DFT results

V6O13 (space group #69) / r²SCAN+U / states at the Fermi level: 0.15 per eV per atom
Sn3Ni2Mg3 (space group #63) / r²SCAN / states at the Fermi level: 0.41 per eV per atom
BiGa (space group #69) / r²SCAN+rVV10 / states at the Fermi level: 0.42 per eV per atom
Pd8Ga2Al (space group C2/m) / r²SCAN / states at the Fermi level: 0.36 per eV per atom
Ga2Pd8Hf (space group #12) / r²SCAN / states at the Fermi level: 0.43 per eV per atom
HfMg14Sb (space group #38) / r²SCAN / states at the Fermi level: 0.46 per eV per atom
ordered Sr0.5Ca0.5Ni2Ge (space group #187) / r²SCAN / states at the Fermi level: 0.55 per eV per atom
Ni4Ca4Si3 (space group #63) / r²SCAN / states at the Fermi level: 0.39 per eV per atom
NiMgY (space group #51) / r²SCAN / states at the Fermi level: 0.67 per eV per atom
Sn4USe7 (space group #8) / r²SCAN+rVV10 / states at the Fermi level: 0.31 per eV per atom
ordered SrIn1.5Ga2.5 (space group #115) / r²SCAN / states at the Fermi level: 0.22 per eV per atom
MnWNbTa (space group #99) / r²SCAN / states at the Fermi level: 0.60 per eV per atom
La2Au3Sn6 (space group I4mm) / r²SCAN / states at the Fermi level: 0.42 per eV per atom
GaZn4Zr5 (space group #123) / r²SCAN / states at the Fermi level: 0.49 per eV per atom
Sc3Ni7Al2 (space group R-3m) / r²SCAN / states at the Fermi level: 0.73 per eV per atom
layered perovskite Sr2RuO4 (space group I4/mmm) / r²SCAN / states at the Fermi level: 0.22 per eV per atom
In4Rh5Mn (space group #123) / r²SCAN / states at the Fermi level: 0.25 per eV per atom
Al4PdGe (space group #141) / r²SCAN / states at the Fermi level: 0.21 per eV per atom
TaAu5 (space group P4/mmm) / r²SCAN / states at the Fermi level: 0.45 per eV per atom
MnCuZn2 (space group Fm-3m) / r²SCAN / states at the Fermi level: 0.34 per eV per atom
Al3Zn (space group #166) / r²SCAN / states at the Fermi level: 0.34 per eV per atom
Ga4Pd2CoLa (space group #166) / r²SCAN / states at the Fermi level: 0.41 per eV per atom
Ca8MgGa2 (space group Immm) / r²SCAN / states at the Fermi level: 0.49 per eV per atom
Ag2Mg6Sr (space group #123) / r²SCAN / states at the Fermi level: 0.44 per eV per atom
Cr5As (space group C2/m) / r²SCAN / states at the Fermi level: 0.32 per eV per atom
AgCaAs (space group #11) / r²SCAN / states at the Fermi level: 0.001 per eV per atom
Al4ZnCu (space group #141) / r²SCAN / states at the Fermi level: 0.25 per eV per atom
Zn2NiFe (space group #123) / r²SCAN / states at the Fermi level: 0.41 per eV per atom
Ti4TaIr (space group C2/m) / r²SCAN / states at the Fermi level: 1.08 per eV per atom
Ga9Ru2La3 (space group #71) / r²SCAN / states at the Fermi level: 0.25 per eV per atom
Zn2Ir2W (space group #65) / r²SCAN / states at the Fermi level: 0.39 per eV per atom
PdSc2S (space group #63) / r²SCAN / states at the Fermi level: 0.49 per eV per atom